We ran PBE on Ta2NbN3 (space group P-6) ((0001) plane strained biaxially by -1.2%) and found that its lattice strain perpendicular to the (0001) planes is 0.634 %. When ordered InP0.5As0.5 (space group R3m) ((0001) plane strained biaxially by +3%) is calculated with PBEsol, the lattice strain perpendicular to the (0001) planes is -1.744 %. When SmSI-type HfNCl ((0001) plane strained biaxially by +2.4%) is calculated with PBE+D3(BJ), the lattice strain perpendicular to the (0001) planes is -1.782 %. When AlInN2 (space group R3m) (-1% biaxial strain in the (0001) plane) is calculated with PBEsol, the lattice strain perpendicular to the (0001) planes is 0.516 %. When AlBN2 (space group R3m) ((0001) plane strained biaxially by +1%) is calculated with PBE, the lattice strain perpendicular to the (0001) planes is -0.285 %. When Li7TaO6 (space group R3) ((0001) plane strained biaxially by +1.5%) is calculated with PBE, the lattice strain perpendicular to the (0001) planes is -1.024 %. When InGaAl2Sb4 (space group P3m1) ((0001) plane strained biaxially by -1%) is calculated with PBEsol, the lattice strain perpendicular to the (0001) planes is 0.469 %. When ordered CdSe0.5Te0.5 (space group P3m1) ((0001) plane strained biaxially by +0.75%) is calculated with PBE, the lattice strain perpendicular to the (0001) planes is -0.575 %. We ran PBEsol on Ag2Mg2CO (space group R3m) ((0001) plane strained biaxially by +1.6%) and found that its lattice strain perpendicular to the (0001) planes is -1.411 %. We ran PBE on CdMg4S4Te (space group R3m) ((0001) plane strained biaxially by +1%) and found that its lattice strain perpendicular to the (0001) planes is -0.793 %. When In3AlPAs3 (space group R3m) ((0001) plane strained biaxially by +0.75%) is calculated with LDA, the lattice strain perpendicular to the (0001) planes is -0.448 %. We ran PBEsol on GaAlPSb (space group R3m) ((0001) plane strained biaxially by -1.5%) and found that its lattice strain perpendicular to the (0001) planes is 0.759 %. When Ru5Co (space group P-3m1) ((0001) plane strained biaxially by +1.5%) is calculated with PBE, the lattice strain perpendicular to the (0001) planes is -0.831 %. We ran PBEsol on CaCu5-type LaNi5 (space group P6/mmm) ((0001) plane strained biaxially by -0.8%) and found that its lattice strain perpendicular to the (0001) planes is 0.559 %. When Ru2Cu3 (space group R-3m) (-1% biaxial strain in the (0001) plane) is calculated with PBEsol, the lattice strain perpendicular to the (0001) planes is 0.709 %. When HfSSe (space group P3m1) ((0001) plane strained biaxially by -1.2%) is calculated with PBE+D3(BJ), the lattice strain perpendicular to the (0001) planes is 0.456 %. When anti-CdI2-type Ti2O (space group P-3m1) (-4.5% biaxial strain in the (0001) plane) is calculated with PBE, the lattice strain perpendicular to the (0001) planes is 3.151 %. We ran PBE on HgZn3Se2Te2 (space group P3m1) (+1.5% biaxial strain in the (0001) plane) and found that its lattice strain perpendicular to the (0001) planes is -0.915 %. When LaGdO3 (space group P3m1) ((0001) plane strained biaxially by +2%) is calculated with PBE, the lattice strain perpendicular to the (0001) planes is -2.289 %. We ran PBEsol on ordered CdS0.5Se0.5 (space group P3m1) ((0001) plane strained biaxially by +1%) and found that its lattice strain perpendicular to the (0001) planes is -0.904 %. We ran PBEsol on Ni3TeO6 (space group R3) ((0001) plane strained biaxially by +2%) and found that its lattice strain perpendicular to the (0001) planes is -2.121 %. We ran r2SCAN+D3(BJ) on WMo3S4Se4 (space group P3m1) (+1% biaxial strain in the (0001) plane) and found that its lattice strain perpendicular to the (0001) planes is -0.398 %. We ran rev-vdW-DF2 on h-BN (space group P63/mmc) (+0.75% biaxial strain in the (0001) plane) and found that its lattice strain perpendicular to the (0001) planes is 0.129 %. When ordered Sn0.5Ge0.5 (space group R-3m) ((0001) plane strained biaxially by +3%) is calculated with PBEsol, the lattice strain perpendicular to the (0001) planes is -1.414 %.